DFT results

* IrH(PF3)⁺ formation via neutral loss of PF3 from IrH(PF3)2⁺ in the gas phase: ωB97M-V//ωB97X-D3(BJ) (remark: not checked against measurements) fragmentation energy at 0 K 1.92 eV
* an isolated pair of neutral Mn and Te atoms, lowest electronic state found, spin-unrestricted: scalar-relativistic LDA (remark: unlike r2SCAN's) number of spin-up minus spin-down electrons with the atoms 0.4 Å apart 1, number of spin-up minus spin-down electrons with the atoms 1 Å apart 1, number of spin-up minus spin-down electrons with the atoms 1.2 Å apart 1, number of spin-up minus spin-down electrons with the atoms 1.3 Å apart 3, number of spin-up minus spin-down electrons with the atoms 1.5 Å apart 3, number of spin-up minus spin-down electrons with the atoms 1.6 Å apart 3
* GaN, phosphorus substitutional on nitrogen, charge +1, spin 1/2, about C1 symmetry, nucleus: P with 4 Ga at 2.23 to 2.29 Å, part of the defect and with the most spin: PBEsol on HSE06 geometries integrated spin magnetization in the atom's Voronoi volume 0.201 electrons
* Re [P63/mmc], slip by 1/3[-12-10] on (10-11): RPBE on r²SCAN geometries (remark: not checked against measurements) γ_us (normal relaxation only) 1643 mJ/m²
* W(110) (clean surface), reaction [CHO2]* + MoCl5 → Cl* + [CHO2]MoCl4* at a full inhibitor layer of HCOOH (bound by HCOOH → CHO2* + ½ H2; 7.4 per nm²), less one molecule per cell,, 1.48 nm² supercell, gas pressure 10 Pa: transition-state theory on optB88-vdW//r²SCAN+rVV10 (remark: not checked against measurements; with estimated vibrations) Arrhenius activation energy of the surface reaction starting from the adsorbed state at 400 °C 1.14 eV, base-10 logarithm of the unimolecular rate constant from the adsorbed state in s⁻¹ at 400 °C 4.7, log10(k_rev/s⁻¹) at 400 °C 7.0, log10 of the one-way (forward) rate per site in s⁻¹ at 400 °C, with no reverse reaction 3.8
* amorphous Al2O3 with 7.2 OH per nm², reaction C5H10F3OSi* + H* → C5H11F3OSi at a full inhibitor layer of (dimethylamino)dimethyl(3,3,3-trifluoropropyl)silane (bound by SiMe2(C2H4CF3)(NMe2) + H* → SiC5H10F3* + C2H7N; 1.8 per nm²), 1.11 nm² cell: transition-state theory on rev-vdW-DF2//r²SCAN+rVV10 (remark: r2SCAN+rVV10 missed its lab check on layers' densities and losses; one patch of a glass that a learned potential made; the slab has a lower form) log₁₀ of the net reaction rate per surface site (s⁻¹) at 150 °C, side reactions ignored -8.6, log₁₀ of the net reaction rate per surface site (s⁻¹) at 250 °C, side reactions ignored -3.3, log₁₀ of the net reaction rate per surface site (s⁻¹) at 350 °C, side reactions ignored 0.3, log₁₀ of the net reaction rate per surface site (s⁻¹) at 450 °C, side reactions ignored 2.9
* gas-phase dissociation Ru(EtCp)Et(CO) → Ru(EtCp)(CO) + C2H5: ωB97M-V//ωB97X-D3(BJ) (remark: not checked against measurements) ΔE_diss(0 K) 2.94 eV
* 2H-WS2 [P63/mmc], Sc on W's site, with the pure elements as reservoirs: HSE06 (remark: a hybrid suits this metal reservoir poorly; not checked against measurements) defect formation energy E^f for a mid-gap Fermi level -0.57 eV, thermodynamically stable charge state at E_F = E_VBM + E_g/2 -1 e, E_f(q = -1, E_F = E_VBM) 0.22 eV, E_f(q = -2, E_F = E_VBM) 1.19 eV
* Ti2N [#136], platinum impurity atoms dissolved, Δμ_i ≤ 0 and vacancy E_f ≥ 0 as the only bounds on the rich limits, no limits from other compounds: PBEsol on r²SCAN geometries (remark: not checked against measurements) equilibrium E_a for interstitial diffusion from the ground-state site, Ti-rich 1.80 eV, equilibrium E_a for interstitial diffusion from the ground-state site, N-rich 3.66 eV
* amorphous SiO2 surface with an OH density of 4.1 nm⁻², reaction O-H* + HfCp2Me2 → O-Hf(C5H5)2Me* + CH4 (HfCp2Me2 = bis(cyclopentadienyl)dimethylhafnium) at a full inhibitor layer of (dimethylamino)trimethylsilane (bound by SiMe3(NMe2) + H* → SiC3H9* + C2H7N; 2.8 per nm²), less one molecule per cell,, 1.45 nm² supercell, gas pressure 10 Pa: transition-state theory on optB88-vdW//r²SCAN+rVV10 (remark: not checked against measurements; one patch of a glass that a learned potential made; the slab has a lower form; with estimated vibrations) Arrhenius activation energy of the surface reaction starting from the adsorbed state at 250 °C 1.03 eV, base-10 logarithm of the unimolecular rate constant from the adsorbed state in s⁻¹ at 250 °C 1.6, log10(k_rev/s⁻¹) at 250 °C -8.8, log10 of the desorption rate constant of the gaseous product in s⁻¹ at 250 °C 12.5, lg of the reactive collision probability at the surface at 250 °C -7.3
* dissociation of adsorbed CH3O into adsorbed HCHO and H on the Al/Sc-terminated Al3Sc(111) surface: r²SCAN+rVV10//rev-vdW-DF2 (remark: not checked against measurements) reaction energy at infinite separation of the adsorbed species 0.26 eV
* β-Si3N4, arsenic substitutional on silicon, N↑ − N↓ equivalent to 1 μB at q = -4 and 0 μB at q = -5: r²SCAN (remark: it has rearranged away from the named sites; one charge is never the lowest (negative U); an unsure charge correction; this method missed its lab check) (4-/5-) transition level above the valence band 4.80 eV, (4-/5-) transition level below the conduction band 0.19 eV
* 4H-SiC, vacancy–chlorine defect pair (v_C–Cl_C), both on k sites of C, spin moment 0 μB in charge state +3 and 1 μB in charge state +2, metastable in charge state +3: DD-r²SCAN (3+/2+) triple donor level above the valence band 1.05 eV, (3+/2+) triple donor level below the conduction band 2.45 eV
* gas-phase reaction Ru(C2H5)Cp(CO)2 + SiH(NH2)3 → RuH(C2H5)(CO)2 + Si(NH2)3(cyclo[CHCHCHCHCH]), second reactant: a molecular model of a hydride on nitride; surface modeled: silicon nitride: PBE0-D3(BJ)//ωB97X-D3(BJ) (ωB97X-V for some structures) (remark: not checked against measurements) enthalpy change of the reaction at 298 K 158.0 kJ/mol
* reaction Ru(EtCp)(dmpd)* → Ru(CH3C(CH)CHC(CH2)CH3)(EtCp)* + H* on Ru(0001) precovered with 1.3 (EtCp) per nm², 1.59 nm² cell, dmpd: 2,4-dimethylpentadienyl: optB88-vdW//rev-vdW-DF2 (remark: the same calculation in rev-vdW-DF2 missed its lab check on clean surfaces' barriers; the barrier may be too high, as the path starts above the reactants' lowest state) energy barrier for the surface reaction from the adsorbed initial state 0.90 eV, change in transition-state energy from the clean surface, with both energies relative to the gas 0.54 eV
* clean TiN (100) facet, reaction GaMe3 → C3H8Ga* + H* (by C-H scission, on the surface's metal atoms; GaMe3 = trimethylgallium), lateral cell area: 1.16 nm²: RPBE//r²SCAN+rVV10 (remark: r2SCAN+rVV10 missed its lab check on barriers) E_TS − E_IS, with the adsorbed state as initial state (IS) 1.93 eV, saddle-point energy relative to the isolated reactants 2.05 eV
* gas-phase dissociative ionization e⁻ + RuMeCl2 → RuCl2⁺ + CH3 + 2 e⁻: ωB97M-V//ωB97X-D3(BJ) (remark: not checked against measurements) E_th (thermochemical, 0 K) 11.62 eV
* 2H-MoS2 [P63/mmc], Sr on Mo's site: DD-RSH-CAM (remark: a lower state may be missing; the carriers may be the host's own) (-/2-) double acceptor level above the valence band 0.90 eV, (-/2-) double acceptor level below the conduction band 0.57 eV
* amorphous HfO2 surface with an F coverage of 6.7 nm⁻², ligand transfer F* + HCOOH → HCOO* + HF, which hands HCOO to a top Hf atom (originally bonded to 5 F and 1 O), lateral cell area of 1.19 nm²: transition-state theory on RPBE//r²SCAN+rVV10 (remark: r2SCAN+rVV10 missed its lab check on barriers; a lower path may exist; one patch of a glass that a learned potential made; the barrier may be largely the molecule's release from another site; the products lie above the transition state; the surface is metastable, as it has a lower form) log10 r (r in s⁻¹ per free site) from the gas phase at 1 Torr, 250 °C -3.6, log10 r (r in s⁻¹ per free site) from the gas phase at 1 Torr, 350 °C -2.9, common logarithm of the elementary-step rate constant in s⁻¹ at 150 °C, referenced to the adsorbed state -0.4, common logarithm of the elementary-step rate constant in s⁻¹ at 250 °C, referenced to the adsorbed state 2.1, common logarithm of the elementary-step rate constant in s⁻¹ at 350 °C, referenced to the adsorbed state 3.8
* gas-phase dissociative electron attachment e⁻ + Si(iPr)3 → Si(iPr)2⁻ + iPr: r²SCAN-D4//ωB97X-D3(BJ) (remark: not checked against measurements) E_th (thermochemical, 0 K) 1.45 eV
* gaseous C6H5I, name: iodobenzene: r²SCAN-D4//ωB97X-D3(BJ) (remark: not checked against measurements) AEA 0.63 eV, first VDE of the corresponding monoanion 2.05 eV
* (313)-twin boundary in the C54 form of TiSi2, a < b < c: RPBE (remark: not checked against measurements) grain boundary energy 1.258 J m⁻²
* amorphous In-Ga-Zn oxide (In:Ga:Zn = 1:4:1), Ga atom (neighbours O at 1.80, 1.82, 1.83 and 1.94 Å; nearest metal Ga at 3.13 Å; 2.49 Å from the defect) at interstitial H (charge +1; as a hydroxyl; nearest metals Ga at 2.5 Å, Zn at 2.5 Å, In at 3.0 Å, Ga at 3.4 Å and In at 3.4 Å): r²SCAN ΔSCF (remark: not checked against measurements; a learned potential made the glass; without the cell's charged background, about 0.2 eV higher per unit of positive charge) Ga 2p core-level binding energy shift relative to the Ga average in the defect-free film -0.08 eV
* AlCu (1 0 0) surface [#12], outer planes as cut: Cu/AlCu/Cu/Al at depths of 0.0/1.1/2.2/2.3 Å, axes: 12.1 × 4.1 × 6.9 Å: rev-vdW-DF2 (remark: not checked against measurements) E_vac − E_F 4.55 eV
* GaAs, magnesium substitutional on gallium, 1×10²⁰ cm⁻³ of defects in the -1 charge state, neglecting phonon-carrier scattering: PBEsol (partly with r²SCAN force constants) + T-matrix and Boltzmann transport (remark: the same calculation in r2SCAN missed its lab check on dopants that give free carriers; the defect's scattering is probably a little low) relative lowering of the 300 K lattice thermal conductivity 28 %, additional thermal resistivity at room temperature 11 m K/kW
* amorphous InGaZnO_x (In/Ga/Zn molar ratio 1/3/2), O atom (neighbours Ga at 1.81 Å (which has 4 O), Zn at 1.99 Å (5 O), Zn at 2.03 Å (4 O)), defect-free cell from quench 1, reconstructed into a lower-energy geometry, 1 eV spectral smearing, energy scale anchored to the experimental peak of ZnO: r²SCAN with half a core hole (remark: not checked against measurements; a learned potential made the glass) O K-edge XANES peak height (absolute cross section, peak 1 of 2) 1.07 Mb, O K-edge absorption cross section at the 2nd of 2 peaks 0.88 Mb
* gas-phase reaction InCl2I → InClI + Cl: ωB97M-V//PBE0-D3(BJ) (remark: not checked against measurements) BDE at 298 K 358.3 kJ/mol, G(products) − G(reactants) at 298 K and 1 bar 317 kJ/mol, G(products) − G(reactants) at 500 K and 1 bar 288 kJ/mol, G(products) − G(reactants) at 700 K and 1 bar 258 kJ/mol
* the gas-phase dissociative electron attachment e⁻ + RuMe(CO) → RuMe⁻ + CO: B2GP-PLYP-D3(BJ)//ωB97X-D3(BJ) (remark: not checked against measurements) E_th (thermochemical, 0 K) 1.68 eV
* A15 V3Sb [Pm-3n], r2SCAN structure: r²SCAN ρ₀ × λ, isotropic constant electron mean free path 31.0 ×10⁻¹⁶ Ω m²
* Heusler InTiNi2, r2SCAN-relaxed structure: r²SCAN + Boltzmann transport with a constant mean free path (remark: this method missed its lab check; the lattice has imaginary phonons at 295 K in one or more functionals; the mean Hall coefficient's sign depends on the scattering that is assumed; the bands' parts of the mean Hall coefficient nearly cancel, so unequal scattering could change even its sign) initial slope dρ_H/dB of the ordinary Hall resistivity at 295 K (negative if electron-like) -0.021 ×10⁻¹⁰ m³/C
* electron-impact fragmentation of Si(SiCl3)Cl2 gas into the cation Si(SiCl3)Cl⁺ and the atomic anion Cl⁻: CCSD(T)//ωB97X-D3(BJ) (remark: not checked against measurements) E_th (thermochemical, 0 K) 8.40 eV
* gaseous ZnCl(OAc): PBE0-D3(BJ) distance from the central Zn to the ligand Cl atom 2.083 Å, shortest Zn-O bond in the coordination sphere of the central atom 2.000 Å, maximum centre–ligand Zn–O bond distance 2.003 Å, intrinsic atomic orbital charge on the central Zn 1.41 e, net Bader charge on the Zn center 1.23 e